| Crystal | System | Functional | Remark | Result |
|---|---|---|---|---|
| vacancy on an inner site of N in free-standing monolayer WSi2N4 | - | HSE06 | such values missed their lab check | ε(0/+1) − Ev 0.94 eV; Ec − ε(0/+1) 1.69 eV; position of the +1/0 defect transition level relative to E_vac -4.54 eV; ε(-1/0) − Ev 1.70 eV; Ec − ε(-1/0) 0.94 eV; position of the 0/-1 defect transition level relative to E_vac -3.79 eV |
| cubic O3SrTi | Ti-site Cu | G0W0@r²SCAN + r²SCAN relaxation energies | less sure for a partly filled d or f shell; the host's gap is unsure; a doubtful quasiparticle; not converged with the cell's size; not checked against measurements | ε(-3/-2) − Ev 3.61 eV |
| an adatom of Cu on free-standing monolayer 1T-SnS2 | - | r²SCAN+rVV10 + spin-orbit coupling | depends on the cell's size; such values missed their lab check | ε(-1/0) − Ev 2.01 eV; Ec − ε(-1/0) -0.06 eV; position of the 0/-1 defect transition level relative to E_vac -5.10 eV |
| β-N4Si3 | Mg–vacancy defect pair (Mg_{Si}–Vac_{N}), N site with Si coordination number 3 and average bond distance 1.74 Å, supercell moment 1 μB for charge -2, 0 μB for charge -3 | DD-r²SCAN | the pair isn't bound at some charges | ε(-3/-2) − Ev 5.57 eV; Ec − ε(-3/-2) 1.38 eV |